Computed values

Within PET-OMAD-S (machine-learned potential), Zn$_{2}$Si$_{2}$AsP$_{3}$ (C2, No. 5) is found to have a bulk modulus of 85 GPa.

Pt$_{3}$Cu$_{2}$ (R$\bar{3}$m, No. 166) was studied in MEAM (force field), where its bulk modulus equals 210 GPa.

NbVAu (Cmmm, No. 65) was studied in DFT-r2SCAN, where its bulk modulus equals 188 GPa.

Within DFT-PBEsol, SnSi2Ge6C (Cm) is found to have a bulk modulus of 78 GPa.

Sr$_{4}$MgZnSb$_{4}$ (Cm, No. 8) was studied in PET-MAD-S 1.6+D3(BJ) (machine-learned potential), where its bulk modulus equals 35 GPa.

Within PET-OMat-S (machine-learned potential), HfCo$_{4}$As$_{2}$ (P4$_{2}$/mnm, No. 136) is found to have a bulk modulus of 176 GPa.

ZnHgSe$_{2}$ (Cm, No. 8) was studied in DFT-PBEsol, where its bulk modulus equals 56 GPa.

Within PET-MAD-S 1.6 (machine-learned potential), Cd$_{3}$ZnS$_{3}$Te (Cm, No. 8) is found to have a bulk modulus of 54 GPa.

Within DFT-PBEsol, La$_{2}$Ru$_{2}$Ga (C2/c, No. 15) is found to have a bulk modulus of 99 GPa.

MgHf$_{2}$S$_{4}$ (C2/m, No. 12) was studied in PET-OMat-S (machine-learned potential), where its bulk modulus equals 70 GPa.

Within DFT-PBEsol, Ti2Cr2C3 (C2/m) is found to have a bulk modulus of 224 GPa.

Ca$_{2}$Ag (P$\bar{6}$2m, No. 189) was studied in DFT-PBEsol, where its bulk modulus equals 32 GPa.

Within rVV10, PbI$_{2}$ (Cmc2$_{1}$, No. 36) is found to have a bulk modulus of 16 GPa. When PbI2 (CdI2 type, P-3m1) is measured, the bulk modulus is 14.71 GPa (298 K, isothermal, Hill average of single-crystal elastic constants, Brillouin scattering).

La$_{6}$Ag$_{3}$Au (Amm2, No. 38) was studied in DFT-PBEsol, where its bulk modulus equals 45 GPa.

Within SevenNet-0 (machine-learned potential), Y$_{2}$Sc$_{2}$Cu$_{4}$O$_{4}$TeSe$_{3}$ (I4mm, No. 107) is found to have a bulk modulus of 77 GPa.

Within PET-OMat-S (machine-learned potential), Nb$_{2}$TaMo$_{6}$ (C2/m, No. 12) is found to have a bulk modulus of 227 GPa.

YCuHf$_{2}$N$_{4}$ (Cmcm, No. 63) was studied in DFT-r2SCAN, where its bulk modulus equals 212 GPa.

La$_{3}$BiSe$_{2}$ (P$\bar{3}$m1, No. 164) was studied in DFT-PBEsol, where its bulk modulus equals 68 GPa.

Ca$_{2}$Pd$_{3}$Bi (R$\bar{3}$m, No. 166) was studied in DFT-PBEsol, where its bulk modulus equals 88 GPa.

Within DFT-HSE06, Ca3LaAl8 (R3m) is found to have a bulk modulus of 61 GPa.

Within DFT-PBEsol, ThZr$_{2}$O$_{6}$ (C2/m, No. 12) is found to have a bulk modulus of 141 GPa.

Within DFT-PBEsol, HfCoSi (P4/nmm, No. 129) is found to have a bulk modulus of 187 GPa.

Within DFT-PBEsol, Ti2NbSn (Cmcm) is found to have a bulk modulus of 139 GPa.

Within DFT-PBEsol, Pd$_{2}$Si (P$\bar{6}$2m, No. 189) is found to have a bulk modulus of 204 GPa.

Within MACE-MPA-0 (machine-learned potential), LiH$_{3}$Si$_{2}$O$_{6}$ (Fdd2, No. 43) is found to have a bulk modulus of 31 GPa.

MgZn3Se3Te (R3m) was studied in PET-MAD-S 1.6 (machine-learned potential), where its bulk modulus equals 53 GPa.

Sn2GeS2Se4 (C2/m) was studied in rVV10, where its bulk modulus equals 37 GPa.

Within SevenNet-l3i5 (machine-learned potential), Ru$_{4}$Pt (P6$_{3}$/mmc, No. 194) is found to have a bulk modulus of 295 GPa.

Mg$_{2}$Hg$_{4}$S$_{2}$TeSe$_{3}$ (P1, No. 1) was studied in PET-OMat-S+D3(BJ) (machine-learned potential), where its bulk modulus equals 48 GPa.

Within DFT-PBEsol, CsLiSnCl6 (P312) is found to have a bulk modulus of 14 GPa.

Within PET-OMAD-S (machine-learned potential), WPt$_{3}$Cu$_{2}$ (P4/mmm, No. 123) is found to have a bulk modulus of 221 GPa.

Within DFT-r2SCAN, BaSrNiSbO$_{6}$ (F$\bar{4}$3m, No. 216) is found to have a bulk modulus of 160 GPa.